Computed values

When Mg2LaZnP3 in P63/mmc is calculated with PET-OMAD-S+D3(BJ) (machine-learned potential), the bulk modulus B is 69 GPa.

When Cr₂Mn₃Al in P4/mmm (+0.75% biaxial strain in the (100) plane) is calculated with PBEsol, the average DOS within approximately ±0.2 eV of the Fermi level is 0.706 states/eV per atom, the strain energy is 1.784 meV/atom and the mean biaxial stress (tension positive) is 3.577 GPa.

We ran AM05 on BaCaSn₂O₆ in P4/mmm and found that its V/N is 13.8 Å3/atom.

We ran PET-OMAD-S (machine-learned potential) on GaB₂N₂P in P3m1 and found that its bulk modulus B is 205 GPa.

We ran r²SCAN on PbSn₂Cd₂Te₅ in I4mm (on the lattice of PbSn2Zn2Te5) and found that its average DOS within approximately ±0.2 eV of the Fermi level is 0.111 states/eV per atom.

We ran PBEsol on FePSe in P2₁/c (-0.75% uniaxial strain along [001]) (remark: doubtful: the gap is so narrow that the bands may be inverted) and found that its hole effective mass (harmonic mean over directions) is 0.941 m_0.

We ran LDA on C₃ClN in P2₁/m and found that its average electron effective mass is 1.20 m_0.

When Na₂InBO₄ in I-4 is calculated with r²SCAN, the V/N is 11.8 Å3/atom.

We ran WC on AuRhGeS₄ in Imma and found that its V/N is 18.4 Å3/atom.

We ran r2SCAN+rVV10 on Ge6NbTe8 in R-3 and found that its average DOS within approximately ±0.4 eV of the Fermi level is 0.460 states/eV per atom.

We ran SevenNet-l3i5 (machine-learned potential) on Fe₄Co₆Pd₅Pt in P-1 and found that its V/N is 13.1 Å3/atom.

When SbPS in P4/nmm is calculated with LDA (VWN), the computed energy gap is 0.00 eV.

We ran PBEsol on TaMoRu₂Ni₂Si₆ in Cm (+1% uniaxial strain along [001]) and found that its average DOS within approximately ±0.4 eV of the Fermi level is 0.422 states/eV per atom, its strain energy is 0.540 meV/atom and its stress along the uniaxial loading direction (positive for tension) is 1.117 GPa.

When Co₄Ag₃Al in Cm is calculated with MACE-MPA-0 (machine-learned potential) (remark: without LO-TO splitting), the top zone-centre optical mode is 298 cm⁻¹.

When V₂Ir in I4/mmm is calculated with r²SCAN, the formation energy per atom is -0.43 eV/atom.

When SnGe3Se3Te in Amm2 (-1% biaxial strain in the (100) plane) is calculated with LDA, the optical reflectivity at a wavelength of 589 nm is 72.13 %, the n at 589 nm is 4.115, the k at 589 nm is 5.736, the n at 193 nm is 1.359 and the k at 193 nm is 1.949.

When Ba₂CePuO₆ in Fm-3m is calculated with HSE06, the hole effective mass (harmonic mean over directions) is 2.244 m_0 and the largest local spin magnetic moment μ_spin is 4.099 Bohr magnetons.

When CdZrO₃ (cadmium zirconate) in Pnma (on the lattice of CaZrO3) is calculated with PBEsol, the G_VRH is 70.10 GPa, the Young's modulus (Voigt–Reuss–Hill average) is 184.3 GPa, the ν (Hill average) is 0.314, the vL (polycrystal) is 6.277 km s⁻¹ and the polycrystalline transverse sound velocity is 3.266 km s⁻¹.

When BaSrCa₂Bi₂O in I4mm is calculated with PBEsol+D3(BJ), the computed min. direct gap is 0.566 eV.

We ran HSE06 on TiNb₃CN₃ in P3m1 and found that its average DOS within approximately ±0.2 eV of the Fermi level is 0.321 states/eV per atom.

We ran PBEsol+DMFT on CoAg in P3m1 (on the lattice of CoCu) and found that its long-time d-shell moment in the paramagnet (maximum over sites) is 0.582 Bohr magnetons, its largest unscreened (instantaneous) d-shell local moment is 1.521 Bohr magnetons and its mass enhancement m*/m is 1.832.

When C32H34N2O2Te2 in P-1 is calculated with r2SCAN+D3(BJ) (remark: doubtful), the lattice parameter a is 5.071 Å and the lattice parameter c is 15.87 Å.

When NiSe₂ (nickel diselenide) in P-3m1 is calculated with r²SCAN, the average DOS within approximately ±0.2 eV of the Fermi level is 0.443 states/eV per atom and the mean magnitude of the group velocity on the Fermi surface is 4.650 10⁵ m/s.

We ran PBEsol on PtNi4Al5 in P4/m (-3% biaxial strain in the (001) plane, other dimensions held) and found that its average DOS within approximately ±0.2 eV of the Fermi level is 0.385 states/eV per atom, its strain energy is 28.75 meV/atom and its mean biaxial stress (tension positive) is -13.18 GPa.

We ran PBEsol+DMFT on MoBr4 in C2/m and found that its computed energy gap is 0.00 eV.

We ran PBEsol on Ga₃AuO₆ in P-1 (on the lattice of Sc3AuO6) and found that its average electron effective mass is 0.20 m_0.

We ran MACE-MPA-0 (machine-learned potential) on CeCdPO in R-3m and found that its V/N is 19.8 Å3/atom.

We ran PET-OMAD-S (machine-learned potential) on ZrPtAl in P-62m and found that its formation energy per atom is -1.05 eV/atom.

When MoP₂ (molybdenum diphosphide) in Cmc2₁ (-1.5% uniaxial strain along [100]) is calculated with PBEsol, the average DOS within approximately ±0.2 eV of the Fermi level is 0.158 states/eV per atom, the strain energy is 2.958 meV/atom and the stress along the uniaxial loading direction (positive for tension) is -4.395 GPa.

We ran PBEsol on BaCuSF (barium copper sulfide fluoride) in P4/nmm and found that its V/N is 18.2 Å3/atom.

We ran PBEsol on BaRhSi in P2₁3 and found that its V/N is 23.6 Å3/atom.

We ran r²SCAN on Mo₄NiGaC₂ in P-6m2 (on the lattice of V4NiGaC2) and found that its optical reflectivity at a wavelength of 589 nm is 56.16 %, its n at 589 nm is 2.982, its k at 589 nm is 3.369, its n at 193 nm is 2.087 and its k at 193 nm is 2.364.